DFT results

| compound | symmetry | theory | formation energy [eV per atom] |
|---|---|---|---|
| Cd2Hg2SeS2Te | No. 6 | N12 | -0.3 |